Simulation summary

## gaseous Cu(hfac)(vtms), name: (hexafluoroacetylacetonato)(vinyltrimethylsilane)copper
ωB97M-V//ωB97X-D3(BJ) results
C 2p AO contribution to the excess-electron MO (optimized anion): 60 %
O 2p AO contribution to the excess-electron MO (optimized anion): 30 %
F 2p AO contribution to the excess-electron MO (optimized anion): 5 %
share of the attached electron's orbital in the relaxed anion not accounted for by the isolated atoms' occupied shells: 4 %
r_rms (added-electron orbital, anion at its optimized geometry): 2.0 angstrom

## gaseous CuCp(C2Me2), name: (2-butyne)(cyclopentadienyl)copper
ωB97M-V//ωB97X-D3(BJ) results
remark: the ion is at best metastable
C 2p AO contribution to the excess-electron MO (optimized anion): 63 %
Cu 4s AO contribution to the excess-electron MO (optimized anion): 17 %
C 2s AO contribution to the excess-electron MO (optimized anion): 8 %
H 1s AO contribution to the excess-electron MO (optimized anion): 7 %
share of the attached electron's orbital in the relaxed anion not accounted for by the isolated atoms' occupied shells: 4 %
r_rms (added-electron orbital, anion at its optimized geometry): 2.0 angstrom

## gaseous Mo(NCMe)2, name: bis(acetonitrile)molybdenum
ωB97M-V//ωB97X-D3(BJ) results
remark: spin-contaminated
C 2p AO contribution to the excess-electron MO (optimized anion): 40 %
N 2p AO contribution to the excess-electron MO (optimized anion): 23 %
C 2s AO contribution to the excess-electron MO (optimized anion): 13 %
Mo 4d AO contribution to the excess-electron MO (optimized anion): 9 %
H 1s AO contribution to the excess-electron MO (optimized anion): 5 %
share of the attached electron's orbital in the relaxed anion not accounted for by the isolated atoms' occupied shells: 8 %

## gaseous ZrF4(NCMe), name: (acetonitrile)tetrafluorozirconium
ωB97M-V//ωB97X-D3(BJ) results
C 2p AO contribution to the excess-electron MO (optimized anion): 35 %
N 2p AO contribution to the excess-electron MO (optimized anion): 32 %
C 2s AO contribution to the excess-electron MO (optimized anion): 11 %
Zr 4d AO contribution to the excess-electron MO (optimized anion): 8 %
H 1s AO contribution to the excess-electron MO (optimized anion): 4 %
share of the attached electron's orbital in the relaxed anion not accounted for by the isolated atoms' occupied shells: 7 %

## gaseous CH, name: methylidyne
ωB97M-V//ωB97X-D3(BJ) results
C 2p AO contribution to the excess-electron MO (optimized anion): 99 %
r_rms (added-electron orbital, anion at its optimized geometry): 1.4 angstrom

## gaseous W(CO)5(PH3), name: pentacarbonyl(phosphine)tungsten
ωB97M-V//ωB97X-D3(BJ) results
remark: the ion is at best metastable
C 2p AO contribution to the excess-electron MO (optimized anion): 51 %
O 2p AO contribution to the excess-electron MO (optimized anion): 20 %
P 3s AO contribution to the excess-electron MO (optimized anion): 8 %
H 1s AO contribution to the excess-electron MO (optimized anion): 4 %
share of the attached electron's orbital in the relaxed anion not accounted for by the isolated atoms' occupied shells: 11 %
r_rms (added-electron orbital, anion at its optimized geometry): 3.0 angstrom

## gaseous Mo(CO)3(PF3), name: tricarbonyl(trifluorophosphine)molybdenum
ωB97M-V//ωB97X-D3(BJ) results
C 2p AO contribution to the excess-electron MO (optimized anion): 34 %
Mo 4d AO contribution to the excess-electron MO (optimized anion): 24 %
Mo 5s AO contribution to the excess-electron MO (optimized anion): 14 %
O 2p AO contribution to the excess-electron MO (optimized anion): 13 %
P 3s AO contribution to the excess-electron MO (optimized anion): 4 %
share of the attached electron's orbital in the relaxed anion not accounted for by the isolated atoms' occupied shells: 7 %

## gaseous CF3, name: trifluoromethyl radical
ωB97M-V//ωB97X-D3(BJ) results
C 2p AO contribution to the excess-electron MO (optimized anion): 35 %
C 2s AO contribution to the excess-electron MO (optimized anion): 31 %
F 2p AO contribution to the excess-electron MO (optimized anion): 27 %
share of the attached electron's orbital in the relaxed anion not accounted for by the isolated atoms' occupied shells: 6 %
r_rms (added-electron orbital, anion at its optimized geometry): 1.4 angstrom

## gaseous C6HF5, name: pentafluorobenzene
ωB97M-V//ωB97X-D3(BJ) results
C 2p AO contribution to the excess-electron MO (optimized anion): 69 %
F 2p AO contribution to the excess-electron MO (optimized anion): 12 %
C 2s AO contribution to the excess-electron MO (optimized anion): 10 %
share of the attached electron's orbital in the relaxed anion not accounted for by the isolated atoms' occupied shells: 8 %
r_rms (added-electron orbital, anion at its optimized geometry): 2.1 angstrom

## gaseous Ni(CO)2(py), name: dicarbonyl(pyridine)nickel
ωB97M-V//ωB97X-D3(BJ) results
C 2p AO contribution to the excess-electron MO (optimized anion): 69 %
N 2p AO contribution to the excess-electron MO (optimized anion): 24 %
share of the attached electron's orbital in the relaxed anion not accounted for by the isolated atoms' occupied shells: 5 %
r_rms (added-electron orbital, anion at its optimized geometry): 2.3 angstrom

## gaseous CH2I, name: iodomethyl radical
ωB97M-V//ωB97X-D3(BJ) results
C 2p AO contribution to the excess-electron MO (optimized anion): 66 %
I 5p AO contribution to the excess-electron MO (optimized anion): 16 %
C 2s AO contribution to the excess-electron MO (optimized anion): 14 %
r_rms (added-electron orbital, anion at its optimized geometry): 1.7 angstrom

## gaseous HC3N, name: cyanoacetylene
ωB97M-V//ωB97X-D3(BJ) results
C 2p AO contribution to the excess-electron MO (optimized anion): 66 %
N 2p AO contribution to the excess-electron MO (optimized anion): 13 %
C 2s AO contribution to the excess-electron MO (optimized anion): 10 %
share of the attached electron's orbital in the relaxed anion not accounted for by the isolated atoms' occupied shells: 9 %
r_rms (added-electron orbital, anion at its optimized geometry): 1.9 angstrom

## gaseous RhMe(CO)3, name: tricarbonyl(methyl)rhodium
ωB97M-V//ωB97X-D3(BJ) results
C 2p AO contribution to the excess-electron MO (optimized anion): 62 %
O 2p AO contribution to the excess-electron MO (optimized anion): 22 %
Rh 4d AO contribution to the excess-electron MO (optimized anion): 4 %
share of the attached electron's orbital in the relaxed anion not accounted for by the isolated atoms' occupied shells: 9 %
r_rms (added-electron orbital, anion at its optimized geometry): 2.4 angstrom

## gaseous 1,2,4,5-C6H2F4, name: 1,2,4,5-tetrafluorobenzene
ωB97M-V//ωB97X-D3(BJ) results
remark: the ion is at best metastable
C 2p AO contribution to the excess-electron MO (optimized anion): 80 %
C 2s AO contribution to the excess-electron MO (optimized anion): 4 %
share of the attached electron's orbital in the relaxed anion not accounted for by the isolated atoms' occupied shells: 10 %
r_rms (added-electron orbital, anion at its optimized geometry): 2.2 angstrom

## gaseous GeMe3(acac), name: (acetylacetonato)trimethylgermane
ωB97M-V//ωB97X-D3(BJ) results
remark: the ion is at best metastable
C 2p AO contribution to the excess-electron MO (optimized anion): 64 %
O 2p AO contribution to the excess-electron MO (optimized anion): 22 %
H 1s AO contribution to the excess-electron MO (optimized anion): 9 %
share of the attached electron's orbital in the relaxed anion not accounted for by the isolated atoms' occupied shells: 5 %
r_rms (added-electron orbital, anion at its optimized geometry): 2.1 angstrom

## gaseous Ir(iPr-amd)(CO)2, name: dicarbonyl(N,N'-diisopropylacetamidinato)iridium
ωB97M-V//ωB97X-D3(BJ) results
C 2p AO contribution to the excess-electron MO (optimized anion): 39 %
Ir 5d AO contribution to the excess-electron MO (optimized anion): 20 %
O 2p AO contribution to the excess-electron MO (optimized anion): 14 %
C 2s AO contribution to the excess-electron MO (optimized anion): 7 %
N 2p AO contribution to the excess-electron MO (optimized anion): 4 %
share of the attached electron's orbital in the relaxed anion not accounted for by the isolated atoms' occupied shells: 13 %